Computed values

At the LAK level, In substituting for Mo in TaMoN in P4/nmm (1 in 8) shows a density of states within about 0.4 eV of the Fermi level of 0.298 states/eV per atom.
At the HSEsol level, a (010)-oriented Ag2Cu2TeO6 surface in C2/m (4.4 Å slab) (remark: not the ground state; doubtful: this k-mesh is coarse for a metal) shows an electron affinity of 4.98 eV.
According to PBEsol, Pd substituting for Ni in ScRhNiZn in F-43m (1 in 8) has a substitution energy of -0.77 eV.
At the r²SCAN level, a (010)-oriented BaMgO2 surface in Pnma (8.7 Å slab) shows an electron affinity of 1.17 eV.
At the HSE06 level, a (110)-oriented Zr5MoRh4 surface in P4/mmm (7.0 Å slab) shows a density of states within about 0.2 eV of the Fermi level of 0.528 states/eV per atom.
According to r²SCAN, BaAgSi in P63/mmc has a volume of 28.1 Å³ per atom.
At the r²SCAN level, a (010)-oriented Y2PdGe surface in Amm2 (5.8 Å slab) shows a surface energy of 1.49 J/m².
At the SOGGA level, a Si-for-Ge substitution (Si(Ge)) in Ni5Ge3 in P63/mcm (site fraction 1/12) (remark: doubtful: it includes the strain energy of another functional's geometry) shows a substitution energy of -0.78 eV.
According to r2SCAN+SOC, Sn substituting for Hf in Ba3ScHf2O9 in P-3m1 (1 in 4) has a density of states within about 0.4 eV of the Fermi level of 0.624 states/eV per atom.
At the HSE06 level, an In-for-Mg substitution (In(Mg)) in monoclinic MgWO4 (site fraction 1/4) (remark: doubtful: it includes the strain energy of another functional's geometry) shows a substitution energy of 4.41 eV.
According to PBEsol, a neutral Nb-site vacancy (V(Nb)) (site 3 of 4) in TaNb7N5 in Amm2 (simulation box of 26 atoms) has a density of states within about 0.4 eV of the Fermi level of 0.499 states/eV per atom.
At the HISS+SOC level, a (001)-oriented RbTlAu2I4 surface in I222 (8.7 Å slab) shows an electron affinity of 3.11 eV.
According to r²SCAN, a (110)-oriented Nb5Te4 surface in I4/m (14.5 Å slab) has a mean distance to the nearest neighbour of 2.787 Å, a distance between the film's outermost nuclei of 12.45 Å and a shortest distance between two atoms of 2.647 Å.
At the PBEsol level, a (010)-oriented PtNi2Ag3O6 surface in C2/m (9.0 Å slab) shows a work function of 4.94 eV.
At the r²SCAN level, a neutral Pd vacancy in PdZn3 in I4/mmm (36-atom cell) shows a density of states within about 0.4 eV of the Fermi level of 0.234 states/eV per atom.
At the LDA level, Pd3PtSi4 in Pm shows a density of states within about 0.4 eV of the Fermi level of 0.276 states/eV per atom.
According to HSE06, Pd2Au3In in Fddd has a formation energy of -0.34 eV per atom.
According to PBEsol, Ca4Zn2N2BiSb in I4/mmm has a density of 5.437 g/cm³, a mean distance to the nearest neighbour of 2.437 Å, a lattice constant a of 7.021 Å, a lattice constant c of 8.051 Å, a mean distance from Sb to its 12 nearest neighbours of 3.301 Å and a mean distance from Bi to its 12 nearest neighbours of 3.301 Å.
At the HSEsol level, SrMnPdAs2 in I-4m2 shows a calculated band gap of 0.00 eV.
At the HSE06 level, a Zr-for-Nb substitution (Zr(Nb)) in Ti2NbB4 in Immm (site fraction 1/5) shows a substitution energy of 0.05 eV.
At the r²SCAN level, CsK2I2Br in Cmmm shows an elastic Debye temperature of 119.7 K.
According to LDA, K2CdGeS4 in I-42m (remark: doubtful: it includes the strain energy of another functional's geometry) has a formation energy of -0.93 eV per atom.
At the HSE06 level, a (010)-oriented LaPdCuSn2 surface in P21/m (8.9 Å slab) shows a work function of 4.10 eV.
According to LDA, Cr9Li2Si16 in P1 (distant pair) (remark: doubtful: it includes the strain energy of another functional's geometry) has an interaction energy of the pair (negative for attraction) of 0.465 eV.